## aluminum-assisted abstraction MoO2Br2* + Al* → MoO2Br* + AlBr* on Mo(321) precovered with 5.4 Al per nm², supercell area of 1.11 nm²
RPBE//rev-vdW-DF2 results
remark: it may split as it lands
reaction barrier referenced to the separately adsorbed reactants: 0.28 eV

## the aqueous oxidation of the Si-Ge bond of SiH(GeH3)(OH)-GeH3 (a cluster model of SiGe) by H2O2 with NH3, 3 further explicit waters, etchant at 1 mol/L, its parts already together, multistep oxidation
PBE0-D3(BJ)/SMD//B3LYP-D4 results
remark: this method missed its lab check
G(reactant complex) − G(separated reactants) at 25 °C: 12.7 kJ mol⁻¹
ΔG_TS1 referenced to the separate reactants (Si–O bond making and H transfer, T = 25 °C): 38.3 kJ mol⁻¹
Gibbs free energy change for forming the intermediate adduct from the separated reactants at 25 °C: 34.0 kJ mol⁻¹
ΔG‡ of TS2 measured from the separated reactants at 25 °C (Ge–O formation with Si–Ge and O–O scission and H transfer): 35.9 kJ mol⁻¹
Gibbs free energy change from the separated reactants to the product complex at 25 °C: -418.5 kJ mol⁻¹